First-principles data

[r2SCAN+rVV10] TiCl4 on an otherwise clean Pt(111) surface, associative (non-dissociative) adsorption at 0.94 nm⁻² (remark: the program warned about an electronic state): shortest bond from adsorbate Ti to surface Pt = 2.36 Å, shortest bond from adsorbate Cl to surface Pt = 2.39 Å, largest change in Ti-Cl bond length on adsorption = 0.255 Å